First-principles data

DFT-r2SCAN run on Ga-site Sn with added H close to the a-Al2O3/a-InGaZnO4 interface, 0.6 Å into the a-InGaZnO4 from interface 1 (remark: one site in one model; not checked against measurements) finished: E_bind of H (isolated-atom reference, positive = stable against loss of the atom), E_F at the amorphous InGaZnO4 VBM = 4.70 eV, binding energy E_b referenced to an isolated H atom, positive for a bound state, for the Fermi level at the middle of the amorphous InGaZnO4 band gap = 3.94 eV, energy required to remove the H atom to a free atom, with the Fermi level at the CBM of amorphous InGaZnO4 = 3.19 eV
B2GP-PLYP-D3(BJ)//ωB97X-D3(BJ) run on gas-phase dissociative ionization e⁻ + Ge(CH2Ph)Cl3 → Ge(CH2Ph)Cl2⁺ + Cl + 2 e⁻ (remark: not checked against measurements) finished: thermodynamic threshold (T = 0 K) = 11.21 eV